With r²SCAN+rVV10, we obtain for polar Pca2₁ ZrO2 containing Gd on 6.25% of cation sites together with compensating O-site vacancies on 1.56% of O sites (on a (111) polar-phase template at +2% epitaxial strain, in its own energetically favored orientation, one Zr30Gd2O63 quasirandom configuration) an average Bader charge per Gd atom of 2.22 e, an average Bader charge per Zr atom of 2.69 e and an average Bader charge per O atom of -1.35 e.
Calculations on reacted EtSH (split into C2H5S (on La) and H (on O)) on La2O3(0001) (hexagonal, hydroxylated, 10.0 OH/nm²) (0.83 nm⁻² coverage) with r²SCAN on r²SCAN+rVV10 geometries (remark: one of several forms of this termination; the surface is metastable, as it has a lower form; other products may be lower) yield an adsorbate-induced vacuum level shift relative to the adsorbate-free surface of 0.59 eV.
Calculations on the aqueous oxidation of the Si-Si bond of Si(OSiH3)(SiH3)2-SiH3 (a cluster model of silicon under its native oxide) by peracetic acid (3 additional explicit water molecules, 1 M etchant, stepwise oxidation) with PBE0-D3(BJ)/SMD//B3LYP-D4 (remark: this method missed its lab check) yield an overall free-energy barrier ΔG‡ (25 °C, largest climb from the reactants or any earlier minimum) of 88.6 kJ mol⁻¹ and a base-10 logarithm of the per-bond Eyring rate in s⁻¹ at 25 °C and an etchant concentration of 1 mol L⁻¹ of -2.7.
With r2SCAN, we obtain for interstitial B at the coincidence interface of NiAl(110) with Ru(0001) (one solute atom per 0.93 nm², matched at 8:15 surface cells, rotated by 30°, Ru strained by -0.2% and -2.2%) (remark: not checked against measurements; an idealized interface, with no sites tried inside the Ru; the conductor would break within itself first) a free-surface segregation energy from an interstitial site in bulk NiAl (negative if bound) (solute on the Ru fracture surface) of -2.98 eV.
Calculations on an O atom (bonded to 2 In, 1 Ga and 1 Zn; 2.74 Å from the defect) at interstitial H (charge -1; as H on metal; nearest metals In at 1.9 Å, In at 1.9 Å, Ga at 2.8 Å, Ga at 2.8 Å and Zn at 3.2 Å) in amorphous form of InGaZnO4 with LAK on r²SCAN geometries (remark: such values missed their lab check; a learned potential made the glass; usually not the lowest form at this charge; includes a lasting rearrangement of the glass) yield an oxygen-17 quadrupolar coupling C_Q of -2.31 MHz.
With ωB97X-D3(BJ), we obtain for gaseous Ti(SiH3)(OMe)3⁻ (doublet, anion of: trimethoxo(silyl)titanium) a stockholder (Hirshfeld) charge on Ti of 0.40 e, a net charge on the silyl ligand from Hirshfeld analysis of -0.40 e, an algebraically smallest sum of Hirshfeld atomic charges over one CH₃O ligand of -0.36 e, a most positive Hirshfeld (stockholder) charge on a coordinated methoxy group of -0.32 e, an unpaired spin population on titanium from Hirshfeld analysis of 0.89 and a Hirshfeld spin population on the SiH₃ ligand of 0.04.
With harmonic transition-state theory on optB88-vdW//rev-vdW-DF2, we obtain for the reaction Ir(C2H5)(CO)3* + H* → Ir(CO)3* + C2H6* on the Al/Ir-terminated IrAl(110) surface (remark: the same calculation in rev-vdW-DF2 missed its lab check on barriers) a base-10 logarithm of the per-site forward rate constant in s⁻¹ at 200 °C and unit coverages of 1.7, a base-10 logarithm of the per-site forward rate constant in s⁻¹ at 300 °C and unit coverages of 3.6, a base-10 logarithm of the per-site forward rate constant in s⁻¹ at 400 °C and unit coverages of 4.9 and a log10 of the reverse reaction rate per site in s⁻¹ at unit coverages and 300 °C of 1.4.
Calculations on [TeO(C2H4NO2)(OH)4]⁻(aq) (octahedral, singlet, ligand bound by 1 amine N; ligand, in any protonation state: glycinate) with B3LYP-D4/C-PCM with no outer waters yield a tellurium–amine nitrogen bond length of 2.269 Å, a Te–O distance (terminal oxo) of 1.858 Å, a shortest bond distance r(Te–OH) of 1.955 Å and a longest Te–O(hydroxide) bond length of 2.001 Å.